crystal & symmetry & case & method & remark & result \\
\hline
Cd2SiO4 & Fddd & (001) surface, 11.8 Å film & r2SCAN & - & E_surf 1.0 J/m² \\
β-NaN3 & - & O_i^{0}, 32-atom cell, N-rich growth conditions & r2SCAN+D3(BJ)-ATM & doubtful: it includes the strain energy of another functional's geometry & defect formation energy 0.1 eV \\
Cd3 Mg3 Se2 Te4 & P3m1 & Zn_Mg (site 2 of 3), substituted fraction x = 1/9 & LDA & doubtful: it includes the strain energy of another functional's geometry & energy of substitution 1.0 eV \\
Ge1 S4 Sc5 & - & (110) slab, ~12 Å thick ({210} of the parent cubic lattice), outermost Sc replaced by In & r2SCAN & - & theoretical VBM–CBM gap 0.0 eV \\